Formula & Space group & Case & Theory & Remark & Acceptor ionization energy ΔE$_A$ from the valence band edge [eV] & Depth of the defect's deepest level from the nearer band edge [eV] \\
\hline
CaFe2O4-type calcium gallate & - & K$_\text{Ca}$ center & r²SCAN, against HSE06's band edges & - & 1.16 & 1.16 \\
ordered Mg$_{0.5}$Hg$_{0.5}$Te & #160 & Ag$_\text{Hg}$ center & a hydrogen-like model (on r²SCAN+rVV10's band mass) & a hydrogen-like estimate & 0.04 & 0.04 \\